Computed values

adsorbed CHOH on Mo(110) with preadsorbed C6H6 at 1.7 per nm², slab area 1.75 × 10⁻¹⁴ cm² per cell / optB88-vdW//rev-vdW-DF2 (remark: the same calculation in rev-vdW-DF2 missed its lab check on clean surfaces; an adsorbed state may be short-lived; the clean surface's cell may differ in width) / E_ads − E_ads(clean surface), positive if weaker: 0.12 eV
N2H4* on Ir(211) with C5H5 preadsorbed at 1.6 nm⁻², slab area 1.82 × 10⁻¹⁴ cm² per cell / RPBE//rev-vdW-DF2 (remark: the same calculation in rev-vdW-DF2 missed its lab check on clean surfaces; the clean surface's cell may differ in width) / E_ads − E_ads(clean surface), positive if weaker: 0.50 eV